Relaxed structures from a DFT study of interstitial O at the threading edge (a-type) dislocation in AlN (P63mc)

They can include metastable forms and reference structures, such as a clean host or a free molecule. Learned potentials proposed many of the starting structures, and made any amorphous part.

The defect in the perfect supercell (Al336N336O, charge +2, net moment 2 μB), relaxed in r2SCAN:
673
Lattice="17.088 -18.8346 0 20.1949 18.8346 0 0 0 9.9566" pbc="T T T"
Al 17.1 -17.094 0.04
Al 18.679 -14.341 0.019
Al 1.563 -0.93 0.002
Al 32.611 -0.936 0.01
Al 35.726 -0.936 0.008
Al 31.049 1.784 0.008
Al 32.574 4.494 0.034
Al 34.163 1.734 0.068
N 17.082 -17.073 1.92
N 21.745 -14.356 1.89
N 15.528 -14.349 1.921
N 18.651 -14.349 1.904
N 10.871 -11.664 1.888
N 20.192 -11.662 1.884
N 23.298 -11.664 1.882
N 13.959 -11.645 1.861
N 17.103 -11.644 1.859
N 9.317 -8.973 1.882
N 12.418 -8.963 1.878
N 15.531 -8.964 1.874
N 18.645 -8.961 1.876
N 21.747 -8.971 1.879
N 24.853 -8.974 1.88
N 7.763 -6.283 1.881
N 10.867 -6.277 1.879
N 13.977 -6.275 1.876
N 17.087 -6.275 1.876
N 20.197 -6.276 1.877
N 23.301 -6.281 1.879
N 26.407 -6.284 1.882
N 29.513 -6.288 1.884
N 6.21 -3.594 1.884
N 9.315 -3.59 1.88
N 12.423 -3.588 1.878
N 15.532 -3.587 1.877
N 18.641 -3.587 1.877
N 21.749 -3.588 1.879
N 24.855 -3.592 1.882
N 27.961 -3.595 1.886
N 31.066 -3.599 1.89
N 1.551 -0.914 1.899
N 4.656 -0.905 1.889
N 7.762 -0.901 1.883
N 10.869 -0.899 1.879
N 13.978 -0.899 1.877
N 17.086 -0.899 1.877
N 20.195 -0.899 1.878
N 23.302 -0.9 1.881
N 26.409 -0.903 1.886
N 29.515 -0.905 1.893
N 32.618 -0.909 1.905
N 35.726 -0.908 1.906
N 3.101 1.787 1.897
N 6.209 1.788 1.887
N 9.316 1.789 1.881
N 12.424 1.79 1.879
N 15.532 1.79 1.878
N 18.64 1.79 1.878
N 21.748 1.789 1.88
N 24.856 1.788 1.884
N 27.963 1.787 1.891
N 31.072 1.785 1.906
N 34.172 1.763 1.945
N 7.763 4.479 1.883
N 10.87 4.479 1.88
N 13.978 4.479 1.879
N 17.085 4.479 1.879
N 20.193 4.478 1.88
N 23.301 4.478 1.882
N 26.407 4.478 1.886
N 29.513 4.477 1.896
N 32.607 4.484 1.916
N 9.317 7.169 1.881
N 12.424 7.168 1.88
N 15.531 7.167 1.88
N 18.639 7.167 1.881
N 21.747 7.167 1.881
N 24.854 7.168 1.883
N 27.96 7.169 1.886
N 10.871 9.858 1.881
N 13.978 9.856 1.882
N 17.085 9.856 1.883
N 20.192 9.856 1.883
N 23.3 9.857 1.883
N 26.406 9.858 1.883
N 15.531 12.545 1.886
N 18.638 12.544 1.887
N 21.745 12.545 1.885
N 24.853 12.546 1.884
N 17.085 15.234 1.894
N 20.191 15.234 1.892
N 23.299 15.234 1.888
Al 15.533 -12.489 2.404
Al 13.95 -15.261 2.459
Al 17.119 -15.27 2.453
Al 20.211 -15.255 2.491
Al 21.753 -12.557 2.474
Al 12.416 -12.543 2.485
Al 18.649 -12.547 2.479
Al 10.865 -9.859 2.472
Al 20.199 -9.859 2.469
Al 23.303 -9.867 2.47
Al 26.407 -9.872 2.47
Al 13.972 -9.838 2.463
Al 17.094 -9.839 2.461
Al 9.316 -7.174 2.47
Al 12.421 -7.161 2.467
Al 15.533 -7.159 2.465
Al 18.644 -7.161 2.465
Al 21.749 -7.173 2.468
Al 24.853 -7.18 2.47
Al 27.957 -7.186 2.472
Al 4.663 -4.498 2.475
Al 7.766 -4.489 2.471
Al 10.87 -4.48 2.468
Al 13.978 -4.476 2.466
Al 17.087 -4.476 2.466
Al 20.195 -4.479 2.467
Al 23.299 -4.487 2.469
Al 26.403 -4.494 2.472
Al 29.506 -4.501 2.476
Al 3.116 -1.815 2.481
Al 6.217 -1.803 2.475
Al 9.32 -1.796 2.47
Al 12.426 -1.792 2.468
Al 15.532 -1.79 2.467
Al 18.64 -1.791 2.467
Al 21.746 -1.794 2.469
Al 24.849 -1.8 2.472
Al 27.951 -1.807 2.478
Al 31.053 -1.818 2.484
Al 34.17 -1.822 2.489
Al 1.572 0.869 2.494
Al 4.668 0.885 2.48
Al 7.77 0.891 2.473
Al 10.874 0.894 2.469
Al 13.979 0.896 2.468
Al 17.085 0.896 2.467
Al 20.191 0.895 2.468
Al 23.296 0.892 2.471
Al 26.399 0.888 2.476
Al 29.499 0.882 2.485
Al 32.596 0.866 2.505
Al 35.736 0.862 2.516
Al 6.22 3.582 2.476
Al 9.322 3.583 2.471
Al 12.426 3.583 2.469
Al 15.532 3.583 2.468
Al 18.638 3.582 2.469
Al 21.743 3.582 2.47
Al 24.847 3.581 2.474
Al 27.947 3.581 2.48
Al 31.046 3.581 2.498
Al 7.768 6.274 2.471
Al 10.873 6.272 2.47
Al 13.978 6.271 2.469
Al 17.085 6.27 2.469
Al 20.191 6.27 2.47
Al 23.297 6.271 2.472
Al 26.401 6.273 2.475
Al 29.505 6.278 2.478
Al 12.424 8.959 2.47
Al 15.531 8.957 2.471
Al 18.638 8.956 2.472
Al 21.745 8.958 2.472
Al 24.851 8.961 2.472
Al 27.956 8.966 2.473
Al 13.975 11.644 2.474
Al 17.084 11.642 2.475
Al 20.193 11.643 2.475
Al 23.301 11.647 2.474
Al 26.407 11.652 2.472
Al 15.527 14.328 2.48
Al 18.64 14.327 2.481
Al 21.75 14.331 2.478
Al 20.2 17.014 2.488
N 15.531 -12.461 4.275
N 13.981 -15.259 4.386
N 17.088 -15.262 4.363
N 20.187 -15.255 4.392
N 12.434 -12.562 4.389
N 18.629 -12.56 4.383
N 21.741 -12.561 4.374
N 10.872 -9.87 4.372
N 20.192 -9.868 4.37
N 23.298 -9.871 4.37
N 26.404 -9.872 4.37
N 13.972 -9.841 4.362
N 17.092 -9.839 4.36
N 9.318 -7.179 4.37
N 12.421 -7.165 4.365
N 15.532 -7.162 4.364
N 18.643 -7.163 4.364
N 21.746 -7.177 4.368
N 24.852 -7.181 4.369
N 27.957 -7.183 4.371
N 4.66 -4.495 4.374
N 7.765 -4.49 4.371
N 10.87 -4.482 4.367
N 13.978 -4.479 4.366
N 17.086 -4.478 4.365
N 20.195 -4.48 4.366
N 23.3 -4.488 4.369
N 26.406 -4.491 4.372
N 29.51 -4.495 4.375
N 3.108 -1.808 4.379
N 6.212 -1.801 4.374
N 9.317 -1.796 4.37
N 12.424 -1.793 4.367
N 15.532 -1.792 4.366
N 18.64 -1.792 4.366
N 21.748 -1.795 4.368
N 24.854 -1.799 4.372
N 27.96 -1.801 4.378
N 31.064 -1.806 4.383
N 34.172 -1.808 4.388
N 1.554 0.881 4.391
N 4.658 0.888 4.38
N 7.763 0.892 4.373
N 10.87 0.894 4.369
N 13.978 0.895 4.367
N 17.086 0.895 4.367
N 20.194 0.895 4.368
N 23.301 0.893 4.37
N 26.408 0.89 4.376
N 29.515 0.888 4.386
N 32.62 0.885 4.417
N 35.723 0.885 4.431
N 6.209 3.581 4.375
N 9.316 3.583 4.37
N 12.424 3.583 4.368
N 15.531 3.584 4.367
N 18.639 3.583 4.368
N 21.747 3.583 4.37
N 24.854 3.581 4.373
N 27.961 3.58 4.379
N 31.071 3.579 4.398
N 7.762 6.273 4.371
N 10.869 6.272 4.369
N 13.977 6.272 4.369
N 17.085 6.272 4.369
N 20.193 6.272 4.37
N 23.301 6.271 4.371
N 26.409 6.271 4.374
N 29.517 6.272 4.378
N 12.423 8.961 4.37
N 15.531 8.961 4.37
N 18.639 8.96 4.371
N 21.747 8.96 4.371
N 24.854 8.961 4.372
N 27.961 8.962 4.372
N 13.976 11.65 4.373
N 17.085 11.649 4.374
N 20.193 11.649 4.374
N 23.301 11.65 4.373
N 26.408 11.651 4.371
N 15.53 14.338 4.379
N 18.639 14.338 4.38
N 21.747 14.339 4.378
N 20.191 17.029 4.388
Al 15.546 -14.27 4.625
Al 13.971 -11.617 4.939
Al 17.098 -11.616 4.937
Al 15.533 -8.943 4.949
Al 34.168 1.777 4.894
Al 17.106 -17.059 4.972
Al 18.642 -14.352 4.968
Al 21.756 -14.351 4.964
Al 10.863 -11.654 4.966
Al 20.201 -11.655 4.963
Al 23.304 -11.661 4.96
Al 9.312 -8.968 4.96
Al 21.753 -8.966 4.958
Al 24.855 -8.973 4.959
Al 12.413 -8.946 4.953
Al 18.653 -8.946 4.951
Al 7.763 -6.282 4.96
Al 10.866 -6.269 4.957
Al 13.976 -6.264 4.954
Al 17.09 -6.264 4.954
Al 20.2 -6.268 4.956
Al 23.302 -6.28 4.958
Al 26.405 -6.286 4.96
Al 29.51 -6.294 4.962
Al 6.214 -3.597 4.962
Al 9.317 -3.587 4.959
Al 12.424 -3.582 4.956
Al 15.533 -3.58 4.955
Al 18.642 -3.582 4.955
Al 21.748 -3.586 4.957
Al 24.852 -3.593 4.96
Al 27.955 -3.6 4.964
Al 31.06 -3.612 4.967
Al 1.562 -0.926 4.971
Al 4.665 -0.91 4.967
Al 7.768 -0.902 4.962
Al 10.872 -0.897 4.958
Al 13.979 -0.895 4.956
Al 17.086 -0.895 4.956
Al 20.193 -0.897 4.957
Al 23.298 -0.9 4.96
Al 26.401 -0.905 4.964
Al 29.504 -0.913 4.97
Al 32.613 -0.936 4.971
Al 35.727 -0.938 4.98
Al 3.118 1.781 4.973
Al 6.219 1.788 4.964
Al 9.322 1.79 4.96
Al 12.426 1.791 4.957
Al 15.532 1.791 4.957
Al 18.639 1.791 4.957
Al 21.744 1.79 4.959
Al 24.848 1.788 4.962
Al 27.949 1.787 4.968
Al 31.047 1.785 4.976
Al 7.77 4.481 4.961
Al 10.874 4.479 4.959
Al 13.979 4.479 4.958
Al 17.085 4.478 4.958
Al 20.191 4.478 4.959
Al 23.295 4.478 4.961
Al 26.398 4.48 4.964
Al 29.498 4.485 4.968
Al 32.614 4.486 4.969
Al 9.32 7.169 4.959
Al 12.425 7.167 4.959
Al 15.531 7.165 4.959
Al 18.638 7.165 4.959
Al 21.744 7.166 4.96
Al 24.849 7.169 4.962
Al 27.953 7.173 4.963
Al 10.871 9.856 4.96
Al 13.977 9.852 4.961
Al 17.084 9.85 4.961
Al 20.192 9.851 4.962
Al 23.298 9.854 4.962
Al 26.403 9.859 4.961
Al 15.529 12.536 4.965
Al 18.639 12.535 4.965
Al 21.747 12.539 4.964
Al 24.854 12.544 4.962
Al 17.083 15.216 4.97
Al 20.195 15.22 4.969
Al 23.305 15.227 4.966
N 15.542 -13.878 6.507
N 17.12 -11.588 6.849
N 17.121 -17.139 6.88
N 18.624 -14.374 6.882
N 21.75 -14.352 6.864
N 10.874 -11.672 6.866
N 20.19 -11.666 6.862
N 23.298 -11.663 6.86
N 13.944 -11.595 6.852
N 9.315 -8.975 6.86
N 15.531 -8.952 6.854
N 21.749 -8.971 6.858
N 24.853 -8.974 6.859
N 12.403 -8.945 6.853
N 18.661 -8.942 6.851
N 7.763 -6.284 6.86
N 10.863 -6.272 6.857
N 13.974 -6.271 6.855
N 17.089 -6.271 6.854
N 20.202 -6.269 6.855
N 23.302 -6.281 6.858
N 26.407 -6.284 6.86
N 29.512 -6.29 6.862
N 6.21 -3.596 6.862
N 9.314 -3.588 6.858
N 12.422 -3.586 6.856
N 15.532 -3.585 6.855
N 18.642 -3.585 6.855
N 21.751 -3.586 6.857
N 24.855 -3.592 6.86
N 27.961 -3.595 6.864
N 31.065 -3.608 6.867
N 1.559 -0.944 6.871
N 4.657 -0.908 6.867
N 7.762 -0.901 6.861
N 10.869 -0.899 6.858
N 13.978 -0.898 6.856
N 17.086 -0.898 6.855
N 20.195 -0.898 6.857
N 23.303 -0.899 6.859
N 26.409 -0.902 6.864
N 29.518 -0.906 6.872
N 32.62 -0.935 6.873
N 35.714 -0.923 6.881
O 34.115 1.7 6.888
N 3.106 1.781 6.877
N 6.211 1.789 6.864
N 9.317 1.79 6.86
N 12.424 1.79 6.857
N 15.532 1.79 6.856
N 18.64 1.79 6.857
N 21.748 1.789 6.858
N 24.856 1.789 6.862
N 27.963 1.789 6.868
N 31.079 1.784 6.883
N 32.629 4.444 6.884
N 7.765 4.48 6.861
N 10.871 4.479 6.858
N 13.978 4.479 6.857
N 17.085 4.478 6.857
N 20.193 4.478 6.858
N 23.3 4.478 6.86
N 26.405 4.479 6.864
N 29.506 4.481 6.868
N 9.317 7.169 6.859
N 12.424 7.168 6.858
N 15.531 7.167 6.858
N 18.639 7.166 6.859
N 21.746 7.167 6.86
N 24.853 7.168 6.861
N 27.96 7.169 6.864
N 10.871 9.858 6.859
N 13.977 9.855 6.86
N 17.085 9.854 6.861
N 20.192 9.854 6.861
N 23.299 9.856 6.861
N 26.406 9.857 6.861
N 15.531 12.541 6.864
N 18.638 12.54 6.865
N 21.745 12.542 6.864
N 24.853 12.544 6.862
N 17.084 15.225 6.871
N 20.189 15.226 6.869
N 23.302 15.225 6.865
N 15.505 -14.963 7.175
Al 10.863 -9.86 7.449
Al 20.202 -9.859 7.446
Al 23.305 -9.867 7.449
Al 26.407 -9.873 7.449
Al 13.952 -9.792 7.444
Al 17.114 -9.791 7.443
Al 9.315 -7.174 7.448
Al 21.75 -7.172 7.446
Al 24.853 -7.18 7.448
Al 12.414 -7.15 7.447
Al 15.532 -7.147 7.444
Al 18.651 -7.148 7.445
Al 7.767 -4.49 7.45
Al 10.869 -4.477 7.447
Al 13.978 -4.473 7.445
Al 17.088 -4.472 7.445
Al 20.197 -4.475 7.446
Al 23.3 -4.486 7.448
Al 9.32 -1.795 7.449
Al 12.425 -1.791 7.446
Al 15.533 -1.789 7.445
Al 18.64 -1.79 7.445
Al 21.746 -1.793 7.447
Al 10.874 0.895 7.448
Al 13.979 0.896 7.446
Al 17.086 0.896 7.446
Al 20.192 0.895 7.447
Al 23.296 0.892 7.449
Al 9.323 3.583 7.449
Al 12.426 3.583 7.447
Al 15.532 3.583 7.446
Al 18.638 3.582 7.447
Al 21.743 3.582 7.449
Al 7.769 6.274 7.45
Al 10.873 6.272 7.448
Al 13.978 6.27 7.448
Al 17.085 6.269 7.448
Al 20.191 6.27 7.449
Al 23.296 6.271 7.45
Al 12.424 8.958 7.449
Al 15.53 8.956 7.449
Al 18.638 8.955 7.45
Al 20.232 -15.257 7.459
Al 21.755 -12.555 7.453
Al 12.421 -12.548 7.458
Al 18.645 -12.55 7.454
Al 15.536 -12.257 7.493
Al 27.956 -7.187 7.45
Al 4.665 -4.503 7.453
Al 26.403 -4.494 7.451
Al 29.504 -4.506 7.455
Al 3.124 -1.83 7.46
Al 6.219 -1.805 7.453
Al 24.849 -1.8 7.451
Al 27.95 -1.808 7.456
Al 31.045 -1.836 7.463
Al 34.168 -1.842 7.475
Al 1.608 0.816 7.47
Al 32.521 0.788 7.492
Al 35.789 0.813 7.494
Al 4.677 0.881 7.46
Al 7.772 0.891 7.452
Al 26.397 0.888 7.455
Al 29.489 0.879 7.466
Al 6.224 3.582 7.454
Al 24.845 3.582 7.452
Al 27.942 3.582 7.458
Al 31.017 3.582 7.471
Al 26.4 6.274 7.453
Al 29.502 6.28 7.458
Al 21.745 8.957 7.45
Al 24.851 8.961 7.451
Al 27.954 8.966 7.451
Al 13.975 11.642 7.452
Al 17.084 11.639 7.453
Al 20.193 11.641 7.453
Al 23.301 11.645 7.452
Al 26.407 11.651 7.451
Al 15.526 14.322 7.458
Al 18.639 14.32 7.459
Al 21.751 14.326 7.456
Al 20.204 16.999 7.466
Al 17.299 -15.443 7.594
Al 33.949 3.418 7.62
N 15.529 -12.57 9.337
N 18.64 -12.566 9.349
N 10.874 -9.871 9.349
N 13.977 -9.86 9.34
N 17.085 -9.858 9.339
N 20.191 -9.868 9.346
N 23.298 -9.871 9.348
N 26.404 -9.872 9.348
N 9.319 -7.18 9.348
N 12.424 -7.171 9.345
N 15.532 -7.169 9.343
N 18.64 -7.169 9.344
N 21.746 -7.177 9.346
N 24.852 -7.181 9.348
N 27.957 -7.183 9.35
N 7.766 -4.49 9.349
N 10.871 -4.484 9.346
N 13.978 -4.481 9.344
N 17.086 -4.481 9.344
N 20.194 -4.482 9.345
N 23.3 -4.488 9.347
N 9.317 -1.797 9.348
N 12.424 -1.794 9.345
N 15.532 -1.793 9.344
N 18.64 -1.793 9.345
N 21.747 -1.795 9.347
N 24.854 -1.799 9.35
N 10.87 0.894 9.347
N 13.978 0.895 9.345
N 17.086 0.895 9.345
N 20.194 0.894 9.346
N 23.301 0.893 9.349
N 9.317 3.583 9.349
N 12.424 3.583 9.347
N 15.531 3.584 9.346
N 18.639 3.583 9.346
N 21.747 3.582 9.348
N 7.762 6.272 9.349
N 10.869 6.272 9.348
N 13.977 6.272 9.347
N 17.085 6.272 9.347
N 20.193 6.272 9.348
N 23.301 6.271 9.35
N 12.423 8.961 9.348
N 15.531 8.961 9.349
N 18.639 8.96 9.349
N 21.747 8.96 9.35
N 26.408 11.651 9.35
N 13.937 -15.3 9.445
N 17.115 -15.284 9.437
N 20.195 -15.258 9.357
N 12.423 -12.573 9.352
N 21.744 -12.563 9.353
N 4.661 -4.496 9.353
N 26.406 -4.491 9.35
N 29.511 -4.494 9.354
N 3.108 -1.81 9.359
N 6.212 -1.802 9.352
N 27.96 -1.802 9.355
N 31.065 -1.806 9.361
N 34.17 -1.809 9.37
N 1.554 0.874 9.367
N 4.658 0.887 9.358
N 7.764 0.891 9.351
N 26.408 0.89 9.354
N 29.517 0.888 9.362
N 32.625 0.882 9.361
N 35.712 0.889 9.363
N 6.211 3.58 9.353
N 24.853 3.581 9.351
N 27.959 3.579 9.357
N 31.06 3.576 9.366
N 26.408 6.271 9.352
N 29.514 6.27 9.357
N 24.854 8.961 9.35
N 27.962 8.962 9.351
N 13.976 11.65 9.351
N 17.085 11.649 9.353
N 20.193 11.649 9.352
N 23.301 11.65 9.351
N 15.53 14.338 9.357
N 18.638 14.338 9.358
N 21.746 14.339 9.356
N 20.19 17.03 9.364
Al 21.761 -14.353 9.947
Al 10.859 -11.655 9.944
Al 20.205 -11.654 9.94
Al 23.306 -11.661 9.94
Al 13.953 -11.641 9.935
Al 17.113 -11.641 9.933
Al 9.313 -8.968 9.939
Al 12.416 -8.955 9.938
Al 15.533 -8.951 9.934
Al 18.65 -8.954 9.936
Al 21.752 -8.966 9.936
Al 24.855 -8.973 9.937
Al 7.764 -6.282 9.938
Al 10.867 -6.272 9.937
Al 13.977 -6.267 9.934
Al 17.088 -6.267 9.934
Al 20.198 -6.271 9.935
Al 23.301 -6.28 9.936
Al 26.405 -6.286 9.939
Al 29.51 -6.294 9.941
Al 6.214 -3.597 9.941
Al 9.318 -3.588 9.938
Al 12.424 -3.583 9.935
Al 15.533 -3.581 9.934
Al 18.641 -3.583 9.934
Al 21.748 -3.587 9.936
Al 24.851 -3.593 9.939
Al 27.955 -3.6 9.943
Al 31.06 -3.612 9.949
Al 4.666 -0.911 9.947
Al 7.768 -0.902 9.94
Al 10.873 -0.898 9.937
Al 13.979 -0.896 9.935
Al 17.086 -0.896 9.934
Al 20.193 -0.897 9.935
Al 23.298 -0.9 9.938
Al 26.401 -0.906 9.943
Al 6.219 1.787 9.944
Al 9.322 1.79 9.939
Al 12.426 1.791 9.936
Al 15.532 1.791 9.935
Al 18.639 1.791 9.935
Al 21.744 1.79 9.937
Al 24.848 1.788 9.941
Al 27.949 1.786 9.949
Al 7.771 4.48 9.94
Al 10.874 4.479 9.937
Al 13.979 4.479 9.936
Al 17.085 4.478 9.936
Al 20.191 4.478 9.937
Al 23.295 4.478 9.939
Al 26.396 4.48 9.944
Al 9.32 7.17 9.938
Al 12.425 7.167 9.937
Al 15.531 7.165 9.937
Al 18.638 7.165 9.938
Al 21.744 7.166 9.939
Al 24.848 7.169 9.94
Al 27.951 7.173 9.943
Al 10.871 9.856 9.938
Al 13.977 9.852 9.939
Al 17.084 9.85 9.94
Al 20.192 9.851 9.94
Al 23.298 9.855 9.94
Al 26.404 9.859 9.94
Al 15.529 12.536 9.944
Al 18.639 12.535 9.944
Al 21.747 12.539 9.943
Al 24.854 12.544 9.941
Al 23.305 15.226 9.946
Al 15.536 -14.367 9.955
Al 29.503 -0.913 9.951
Al 3.119 1.781 9.955
Al 29.492 4.483 9.954
Al 17.083 15.215 9.953
Al 20.195 15.221 9.95
